First-principles data

r2SCAN+rVV10 run on amorphous zirconium tungsten oxide (Zr0.83W0.17O2.17) (remark: a learned potential made the glass) finished: harmonic heat capacity (100 K) = 0.167 J/(g K), harmonic heat capacity (150 K) = 0.258 J/(g K), harmonic heat capacity (200 K) = 0.329 J/(g K), harmonic heat capacity (250 K) = 0.381 J/(g K), harmonic heat capacity (300 K) = 0.419 J/(g K), harmonic heat capacity (400 K) = 0.468 J/(g K)
r2SCAN+rVV10 run on a-Te-Ge-In-Ag (17 at.% Ge, 12 at.% In and 5 at.% Ag, balance Te) (remark: a learned potential made the glass) finished: harmonic heat capacity (500 K) = 0.214 J/(g K), harmonic heat capacity (600 K) = 0.214 J/(g K)
r²SCAN run on W-B amorphous alloy (33 at.% B, balance W) (remark: a learned potential made the glass) finished: harmonic heat capacity (500 K) = 0.182 J/(g K), harmonic heat capacity (600 K) = 0.186 J/(g K)
r2SCAN+rVV10 run on a-IGTO (In:Ga:Sn = 71:23:6) (remark: a learned potential made the glass) finished: harmonic heat capacity (500 K) = 0.442 J/(g K), harmonic heat capacity (600 K) = 0.455 J/(g K)
r2SCAN+rVV10 run on amorphous Sb32Ge13Te55 (remark: a learned potential made the glass) finished: harmonic heat capacity (100 K) = 0.175 J/(g K), harmonic heat capacity (150 K) = 0.193 J/(g K), harmonic heat capacity (200 K) = 0.200 J/(g K), harmonic heat capacity (250 K) = 0.204 J/(g K), harmonic heat capacity (300 K) = 0.206 J/(g K), harmonic heat capacity (400 K) = 0.208 J/(g K)
r2SCAN+rVV10 run on amorphous Zn65Mg21Ga7W7 oxide (remark: a learned potential made the glass) finished: harmonic heat capacity (500 K) = 0.583 J/(g K), harmonic heat capacity (600 K) = 0.601 J/(g K)
r2SCAN+rVV10 run on a-SiAlZrON (20.3 at.% Si, 15.5 at.% Al, 4 at.% Zr, 36.7 at.% O and 23.5 at.% N) (remark: a learned potential made the glass) finished: harmonic heat capacity (100 K) = 0.201 J/(g K), harmonic heat capacity (150 K) = 0.347 J/(g K), harmonic heat capacity (200 K) = 0.476 J/(g K), harmonic heat capacity (250 K) = 0.585 J/(g K), harmonic heat capacity (300 K) = 0.674 J/(g K), harmonic heat capacity (400 K) = 0.803 J/(g K)
r2SCAN+rVV10 run on a-Si0.289C0.578N0.133:H (17 at.% H, 2.018 g/cc) (remark: a learned potential made the glass) finished: harmonic heat capacity (500 K) = 1.19 J/(g K), harmonic heat capacity (600 K) = 1.30 J/(g K)